DFT results

At the r2SCAN-D4//ωB97X-D3(BJ) level, the gas-phase dissociation TaHCl2 → TaCl2 + H (remark: not checked against measurements; a ground state's spin is unsure) shows a BDE at 0 K of 3.04 eV.
At the PBE0-D3(BJ)//ωB97X-D3(BJ) level, the gas-phase dissociation SiMe(OMe)2 → Si(OMe)2 + CH3 (remark: not checked against measurements) shows a BDE at 0 K of 1.82 eV.
According to PBE0-D3(BJ)//ωB97X-D3(BJ), the gas-phase dissociation FeF(CO) → FeF + CO (remark: not checked against measurements; a ground state's spin is unsure) has a BDE at 0 K of 1.37 eV.
According to ωB97M-V//ωB97X-D3(BJ), the gas-phase dissociation GeH3(NMe2) → GeH3 + NMe2 (remark: not checked against measurements) has a BDE at 0 K of 2.98 eV.
At the PBE0-D3(BJ)//ωB97X-D3(BJ) level, the gas-phase dissociation CoOF → CoF + O (remark: not checked against measurements; a ground state's spin is unsure) shows a BDE at 0 K of 4.38 eV.
According to B2GP-PLYP-D3(BJ)//ωB97X-D3(BJ), the vapor-phase elimination of atomic F from PbOF2 to give PbOF (remark: not checked against measurements) has a BDE at 0 K of 2.18 eV.
At the PBE0-D3(BJ)//ωB97X-D3(BJ) level, the AlCl3 + CO dissociation channel of the isolated AlCl3(CO) molecule (remark: not checked against measurements) shows a BDE at 0 K of 0.56 eV.
According to PBE0-D3(BJ)//ωB97X-D3(BJ), the gas-phase dissociation GaMe2(SiMe3) → GaMe2 + SiMe3 (remark: not checked against measurements) has a BDE at 0 K of 2.84 eV.
According to CCSD(T)//ωB97X-D3(BJ), the gas-phase dissociation CF3COMe → CH3C(O)CF2 + F (parent molecule: 1,1,1-trifluoroacetone) (remark: not checked against measurements) has a BDE at 0 K of 5.03 eV.
At the r2SCAN-D4//ωB97X-D3(BJ) level, the gas-phase dissociation IrCp(CO)(NCMe) → IrCp(NCMe) + CO (NCMe: acetonitrile) (remark: not checked against measurements) shows a BDE at 0 K of 3.00 eV.
According to CCSD(T)//ωB97X-D3(BJ), the gas-phase dissociation GeMe(OMe) → GeMe + OCH3 (remark: not checked against measurements) has a BDE at 0 K of 3.95 eV.
According to r2SCAN-D4//ωB97X-D3(BJ), the vapor-phase elimination of atomic Br from SiClBr to give SiCl (remark: not checked against measurements) has a BDE at 0 K of 3.77 eV.
According to CCSD(T)//ωB97X-D3(BJ), gas-phase TaI homolysis to Ta and I (remark: not checked against measurements; includes a large, rough spin-orbit shift; a ground state's spin is unsure; an atom's spin-orbit lowering may be too small) has a BDE at 0 K of 2.29 eV.
At the B2GP-PLYP-D3(BJ)//ωB97X-D3(BJ) level, the vapor-phase elimination of atomic Cl from RuCl4 to give RuCl3 (remark: not checked against measurements; a ground state's spin is unsure) shows a BDE at 0 K of 2.62 eV.
At the ωB97M-V//ωB97X-D3(BJ) level, the gas-phase dissociation Sn(SiH3)4 → Sn(SiH3)3 + SiH3 (remark: not checked against measurements) shows a BDE at 0 K of 2.75 eV.
At the ωB97M-V//ωB97X-D3(BJ) level, the vapor-phase elimination of atomic H from RuHF3 to give RuF3 (remark: not checked against measurements; a ground state's spin is unsure) shows a BDE at 0 K of 2.31 eV.